Simulation summary

Formula  Case  Functional  Remark  log10 of the rate constant in s⁻¹ for reaction from the adsorbed state at 25 °C  log10 of the rate constant in s⁻¹ for reaction from the adsorbed state at 250 °C  log10 of the rate constant in s⁻¹ for reaction from the adsorbed state at 600 °C
non-crystalline SiO$_2$ carrying 4.1 Si-CH$_3$ moieties per nm²  etch step (*O)2Si(CH3)2 + HF(g) + H2O(g) → (*O)2SiF(CH3) + CH4(g) + H2O(g) (HF replacing CH3, with H2O as the proton's relay), site: Si, initial bonds: O 1.64 Å, O 1.65 Å, C 1.84 Å, C 1.85 Å, bond broken: 1.85 Å, cell area: 1.45 nm²  transition-state theory on HSE06-D3(BJ)//r2SCAN+rVV10 with a ωB97M-V cluster correction  r2SCAN+rVV10 missed its lab check on barriers; may include the release of crowding strain; one patch of a glass that a learned potential made; one site of one small amorphous model  -27.5  -11.3  -2.7